DFT results

r²SCAN gives Ca3AlTi2Si3O14F (P-1, triclinic) a mean Bader charge (Ca) of 1.64 e, a mean Bader charge (Al) of 2.62 e, a mean Bader charge (Ti) of 2.40 e, a mean Bader charge (Si) of 3.31 e, a mean Bader charge (O) of -1.53 e and a mean Bader charge (F) of -0.91 e.
r²SCAN gives Ag3Pd3Se8 (R-3m, rhombohedral) a mean Bader charge (Ag) of 0.36 e, a mean Bader charge (Pd) of 0.34 e and a mean Bader charge (Se) of -0.26 e.
r²SCAN gives LaCu2Ag2 (I4/mmm) a mean Bader charge (La) of 1.51 e, a mean Bader charge (Cu) of -0.42 e and a mean Bader charge (Ag) of -0.34 e.
r²SCAN gives K4Tl3MnO8 (C2/m, monoclinic) a mean Bader charge (K) of 0.82 e, a mean Bader charge (Tl) of 1.49 e, a mean Bader charge (Mn) of 1.78 e and a mean Bader charge (O) of -1.19 e.
r²SCAN predicts that Ca4Pt3Au (Pmm2) has a mean Bader charge (Ca) of 1.39 e, a mean Bader charge (Pt) of -1.47 e and a mean Bader charge (Au) of -1.17 e.
r²SCAN+rVV10 gives TlSbSiSe4 (P21/m, monoclinic) a mean Bader charge (Tl) of 0.63 e, a mean Bader charge (Sb) of 1.07 e, a mean Bader charge (Si) of 2.25 e and a mean Bader charge (Se) of -0.99 e.
r²SCAN predicts that MnPt8Zn2 (C2/m, monoclinic) has a mean Bader charge (Mn) of 1.12 e, a mean Bader charge (Pt) of -0.32 e and a mean Bader charge (Zn) of 0.73 e.
r²SCAN predicts that Mg7Al22O40 (Cm, monoclinic) has a mean Bader charge (Mg) of 1.74 e, a mean Bader charge (Al) of 2.58 e and a mean Bader charge (O) of -1.72 e.
r²SCAN+rVV10 gives Sc(NH3)Cl3 (P-1) a mean Bader charge (Sc) of 2.03 e, a mean Bader charge (N) of -1.24 e, a mean Bader charge (H) of 0.44 e and a mean Bader charge (Cl) of -0.70 e.
r²SCAN gives La2Rh3ZnAs4 (P-4m2, tetragonal) a mean Bader charge (La) of 1.59 e, a mean Bader charge (Rh) of -0.57 e, a mean Bader charge (Zn) of 0.40 e and a mean Bader charge (As) of -0.47 e.
r²SCAN gives TiPd5Ge (P4/mmm) a mean Bader charge (Ti) of 1.60 e, a mean Bader charge (Pd) of -0.41 e and a mean Bader charge (Ge) of 0.45 e.
r²SCAN gives SrMg3Si2 (C2/m, monoclinic) a mean Bader charge (Sr) of 1.37 e, a mean Bader charge (Mg) of 1.45 e and a mean Bader charge (Si) of -2.86 e.